DFT results

With PBEsol on rescaled r²SCAN geometries, we obtain for a free-standing [110] nanowire (d = 1.58 nm) of NbP (niobium phosphide) (space group I4$_1$md) (58 atoms/cell, cell formula Nb$_{29}$P$_{29}$) (remark: partly reconstructed from the ideal cut; functionals differ widely on its moments) a largest atomic magnetic moment of 0.52 μB, a lowest atomic magnetic moment (negative if opposed to the largest) of -0.02 μB and a net sum of the atomic magnetic moments (per 58-atom cell) of 1.55 μB.
With HISS, we obtain for As on the Ga site (AsGa) in CuAu-I ordered In$_{0.5}$Ga$_{0.5}$As (total spin moment of 0 μB in the +2 charge state and 1 μB in the +1 charge state) (remark: such values missed their lab check) an emission width at 0 K (electron capture at charge +2) of 0.14 eV and an emission width at 0 K (hole capture at charge +1) of 0.14 eV.
With PBEsol on r²SCAN+rVV10 geometries, we obtain for a vacuum-separated Hf$_{0.5}$Zr$_{0.5}$O$_2$ (001) slab containing 6 cation planes and constructed from the antipolar orthorhombic structure (space group Pbca) (indexed on a 10.0 × 5.2 × 5.1 Å cell, Hf and Zr in alternate planes, bare, doped with 1 La for Hf and 1 interstitial H per 53 Å² cell, dopants in the outermost cation layer) (remark: the same calculation in r2SCAN+rVV10 missed its lab check; includes a lasting rearrangement of the host; includes a rearrangement of a face with the dopants in the middle) a segregation energy from the film's middle (negative if favorable) of -2.586 eV per La.
With LAK on r²SCAN geometries, we obtain for an In atom (bonded to 5 O; 3.24 Å from the defect) at interstitial H (charge -1; as H on metal; nearest metals In at 1.7 Å, Ga at 2.5 Å, Ga at 3.1 Å, Ga at 3.1 Å and In at 3.2 Å) in amorphous 1:2:1 indium-gallium-zinc oxide (remark: such values missed their lab check, which had only other elements; a learned potential made the glass; usually not the lowest form at this charge) a quadrupole coupling C_Q of ¹¹⁵In of -153 MHz.
Calculations on the reaction HCOOH* → COOH* + H* on Ru(0001) precovered with 5.9 CH3 per nm² (1.02 nm² cell) with harmonic transition-state theory on r²SCAN+rVV10//rev-vdW-DF2 (remark: the same calculation in rev-vdW-DF2 missed its lab check on clean surfaces' barriers) yield a log10 of the forward rate constant in s⁻¹ (200 °C) of 10.5, a log10 of the forward rate constant in s⁻¹ (300 °C) of 10.8, a log10 of the forward rate constant in s⁻¹ (400 °C) of 11.1 and a log10 of the backward rate constant in s⁻¹ (300 °C, per site at unit coverages) of 2.7.
With r2SCAN, we obtain for the P-P pair (PTe–PTe) in zinc blende cadmium telluride (space group F$\bar{4}$3m) (charge +2, C1 symmetry, local vibrational mode: the 7th highest of 7 found about its light atoms) (remark: may lie within the host's longitudinal optical band) a share of the mode's kinetic energy (on a Cd 2.60 Å from the defect's P, the lower in share of 2 such) of 0.05.
Calculations on a C atom (bonded to O and 2 C, and to Si of the surface) of intact adsorbed acetylacetone (enol) on bare Si(111), with adatoms and rest atoms (2×2) (coverage 0.65 per nm²) with HSE06 ΔSCF on r²SCAN+rVV10 geometries (remark: not checked against measurements; the real surface's full reconstruction is left out; at best metastable, as a reacted form is lower) yield a core-level C 1s binding-energy shift (relative to C bonded to O and 2 C in gaseous Hacac, 1.25, 1.43 and 1.50 Å from its heavy neighbours) of -2.44 eV.
Calculations on substitutional vanadium on the B site in zinc blende boron nitride (charge -1, spin 3/2, about C3v symmetry, nucleus: B with 4 N at 1.50 to 1.59 Å, 2.57 Å from the atom with the most spin, mean of 3 alike) with r²SCAN on HSE06 geometries (remark: the sign means little, as η is near 1) yield a quadrupole coupling eQVzz/h of ¹¹B of 0.49 MHz.